[r2SCAN] In3Ga3Sb4As2 (P3m1, trigonal): lowest zone-centre optic mode frequency (negative when imaginary) = 26.32 cm^-1, directionally averaged lattice thermal conductivity κL at 300 K = 9.509 W/m·K, κL perpendicular to c at 300 K = 10.68 W/m·K, average κL at 300 K (isotopically pure) = 9.585 W/m·K
[HSE06] KBr2 (C2/m, monoclinic), +4.5% biaxial strain in the (100) plane, other dimensions held: lowest zone-centre optic mode frequency (negative when imaginary) = 23.87 cm^-1
[PET-OMat-S+D3(BJ) (machine-learned potential)] K3Cu3P2 (R-3m, rhombohedral), at 1 GPa: lowest zone-centre optic mode frequency (negative when imaginary) = 92.77 cm^-1
[SevenNet-l3i5 (machine-learned potential)] SrB2O4 (Cccm, orthorhombic): lowest zone-centre optic mode frequency (negative when imaginary) = 37.31 cm^-1
[EAM (force field)] Ti2PdAl8 (P4/mmm, tetragonal) (remark: doubtful: it relaxed to a cell whose proportions differ from the given one's by over 8%): lowest zone-centre optic mode frequency (negative when imaginary) = 75.48 cm^-1
[r2SCAN] Ag2CdSe4 (I41/a, tetragonal), at 4 GPa (remark: doubtful: the cell's symmetry or starting geometry may have kept it from a lower structure): lowest zone-centre optic mode frequency (negative when imaginary) = 43.60 cm^-1
[PET-OMat-S (machine-learned potential)] Cr2FeAl (Pmmm, orthorhombic), +2.4% biaxial strain in the (001) plane, other dimensions held: lowest zone-centre optic mode frequency (negative when imaginary) = 143.1 cm^-1
[r2SCAN] Mg4SeTe3 (R3m, rhombohedral): lowest zone-centre optic mode frequency (negative when imaginary) = 32.68 cm^-1, mean clamped-ion dielectric constant = 4.825, orientationally averaged refractive index in the long-wavelength limit = 2.197, optical anisotropy Δn (ne − no) = -0.002
[PET-MAD-S 1.6 (machine-learned potential)] wurtzite GaN (P63mc), +4.5% shear strain between [1-100] and [11-20]: lowest zone-centre optic mode frequency (negative when imaginary) = 139.3 cm^-1
[MACE-MPA-0 (machine-learned potential)] Hf3C (Immm, orthorhombic): lowest zone-centre optic mode frequency (negative when imaginary) = 91.69 cm^-1
[PBEsol] LaPdSn (P-62m, hexagonal), +4.5% uniaxial strain along [11-20], other dimensions held: lowest zone-centre optic mode frequency (negative when imaginary) = 67.84 cm^-1
[HSE06] In2S3 (R-3c, rhombohedral), +4.5% shear strain between [0001] and [1-100]: lowest zone-centre optic mode frequency (negative when imaginary) = 61.61 cm^-1